Simulation summary

When PtNiCu<sub>2</sub> (No. 139) is calculated with DFT (PBEsol) (remark: without LO-TO splitting), the highest phonon wavenumber at q = 0 (without LO–TO splitting) is 254 1/cm.

We ran PET-OMat-S (machine-learned potential) on Mn<sub>5</sub>Fe (No. 189) (+3.38% shear strain between [11-20] and [1-100]) (remark: without LO-TO splitting) and found that its highest phonon wavenumber at q = 0 (without LO–TO splitting) is 286 1/cm.

When Mo<sub>2</sub>TiTe<sub>6</sub> (No. 148) (on the lattice of Hf2TiTe6) is calculated with rVV10 (remark: without LO-TO splitting), the highest phonon wavenumber at q = 0 (without LO–TO splitting) is 209 1/cm.

We ran r2SCAN meta-GGA on Y<sub>4</sub>GaAs<sub>5</sub> (No. 44) (remark: without LO-TO splitting) and found that its highest phonon wavenumber at q = 0 (without LO–TO splitting) is 231 1/cm.

We ran HSE12s on Cr3Si-type V<sub>3</sub>Ge (-1% uniaxial strain along [001]) (remark: without LO-TO splitting) and found that its highest phonon wavenumber at q = 0 (without LO–TO splitting) is 333 1/cm.

When CuCdI<sub>3</sub> (No. 12) is calculated with rVV10 (remark: without LO-TO splitting), the highest phonon wavenumber at q = 0 (without LO–TO splitting) is 167 1/cm.

We ran DFT (PBEsol) on ZrMo<sub>3</sub>CN (No. 44) (remark: without LO-TO splitting) and found that its highest phonon wavenumber at q = 0 (without LO–TO splitting) is 674 1/cm.

We ran r2SCAN meta-GGA on CaLaNiCu (No. 38) (-4.5% uniaxial strain along [001], other dimensions held) (remark: without LO-TO splitting) and found that its highest phonon wavenumber at q = 0 (without LO–TO splitting) is 189 1/cm.

When Nb6RhAu (Pm-3) is calculated with HSE03 (remark: without LO-TO splitting), the highest phonon wavenumber at q = 0 (without LO–TO splitting) is 282 1/cm.

When Hg4SeTe3 (P-4m2) is calculated with DFT-LDA (remark: without LO-TO splitting), the highest phonon wavenumber at q = 0 (without LO–TO splitting) is 157 1/cm.

We ran DFT (PBEsol) on Ca4Zr3O10 (I4/mmm) (remark: without LO-TO splitting) and found that its highest phonon wavenumber at q = 0 (without LO–TO splitting) is 790 1/cm.

When MnAuF<sub>6</sub> (No. 148) is calculated with CHGNet 0.3.0 (machine-learned potential) (remark: without LO-TO splitting), the highest phonon wavenumber at q = 0 (without LO–TO splitting) is 367 1/cm.

We ran PET-OMat-S (machine-learned potential) on TaNb<sub>2</sub>WP<sub>4</sub> (No. 25) (remark: without LO-TO splitting) and found that its highest phonon wavenumber at q = 0 (without LO–TO splitting) is 401 1/cm.

When Sc<sub>4</sub>In<sub>3</sub>N<sub>7</sub> (No. 71) is calculated with r2SCAN meta-GGA (remark: without LO-TO splitting), the highest phonon wavenumber at q = 0 (without LO–TO splitting) is 640 1/cm.

We ran DFT (PBEsol) on Fe<sub>3</sub>CoSn<sub>8</sub> (No. 89) (remark: doubtful; without LO-TO splitting) and found that its highest phonon wavenumber at q = 0 (without LO–TO splitting) is 208 1/cm.

When Cd2ZnSeTe2 (I-4m2) is calculated with r2SCAN meta-GGA (remark: without LO-TO splitting), the highest phonon wavenumber at q = 0 (without LO–TO splitting) is 185 1/cm.

We ran r2SCAN meta-GGA on AgCoP (F-43m) (on the lattice of RhCoP) (remark: without LO-TO splitting) and found that its highest phonon wavenumber at q = 0 (without LO–TO splitting) is 387 1/cm.

When Sr<sub>2</sub>Cu (No. 58) is calculated with HSE06 hybrid DFT (remark: without LO-TO splitting), the highest phonon wavenumber at q = 0 (without LO–TO splitting) is 130 1/cm.

When Mg<sub>2</sub>Cd<sub>4</sub>S<sub>3</sub>Se<sub>3</sub> (No. 156) (at 4.5 GPa) is calculated with DFT (PBEsol) (remark: without LO-TO splitting), the highest phonon wavenumber at q = 0 (without LO–TO splitting) is 393 1/cm.

When Cs<sub>3</sub>Li<sub>2</sub>I<sub>5</sub> (No. 44) is calculated with r2SCAN meta-GGA (remark: without LO-TO splitting), the highest phonon wavenumber at q = 0 (without LO–TO splitting) is 315 1/cm.

When VNi2Si2 (I4/mmm) is calculated with HSE12s (remark: doubtful; without LO-TO splitting), the highest phonon wavenumber at q = 0 (without LO–TO splitting) is 570 1/cm.

We ran r2SCAN meta-GGA on VRuPdAu (No. 47) (remark: doubtful; without LO-TO splitting) and found that its highest phonon wavenumber at q = 0 (without LO–TO splitting) is 211 1/cm.

We ran DFT (PBEsol) on Ca<sub>3</sub>NF<sub>3</sub> (No. 221) (remark: without LO-TO splitting) and found that its highest phonon wavenumber at q = 0 (without LO–TO splitting) is 366 1/cm.

We ran rev-vdW-DF2 on Pb<sub>2</sub>Cd<sub>2</sub>SSe<sub>3</sub> (No. 6) (remark: without LO-TO splitting) and found that its highest phonon wavenumber at q = 0 (without LO–TO splitting) is 181 1/cm.

When KAgPo (P4/nmm) is calculated with PET-MAD-S 1.6 (machine-learned potential) (remark: without LO-TO splitting), the highest phonon wavenumber at q = 0 (without LO–TO splitting) is 119 1/cm.

When Mo2SnC (P-6m2) is calculated with DFT (PBEsol) (remark: without LO-TO splitting), the highest phonon wavenumber at q = 0 (without LO–TO splitting) is 595 1/cm.

We ran DFT (PBEsol) on LaGaF6 (R-3) (remark: without LO-TO splitting) and found that its highest phonon wavenumber at q = 0 (without LO–TO splitting) is 604 1/cm.

We ran DFT-LDA on RuPd<sub>3</sub> (No. 221) (remark: without LO-TO splitting) and found that its highest phonon wavenumber at q = 0 (without LO–TO splitting) is 233 1/cm.

When YScC (P2/m) (+2.4% uniaxial strain along [010]) is calculated with r2SCAN meta-GGA (remark: without LO-TO splitting), the highest phonon wavenumber at q = 0 (without LO–TO splitting) is 542 1/cm.

When WGe<sub>2</sub> (No. 139) (+1.5% uniaxial strain along [100], other dimensions held) is calculated with DFT (PBEsol) (remark: without LO-TO splitting), the highest phonon wavenumber at q = 0 (without LO–TO splitting) is 267 1/cm.

When Mg<sub>3</sub>SSe<sub>2</sub> (No. 156) is calculated with DFT (PBEsol) (remark: without LO-TO splitting), the highest phonon wavenumber at q = 0 (without LO–TO splitting) is 373 1/cm.

When GdAgO (No. 129) is calculated with MACE-MPA-0 (machine-learned potential) (remark: without LO-TO splitting), the highest phonon wavenumber at q = 0 (without LO–TO splitting) is 483 1/cm.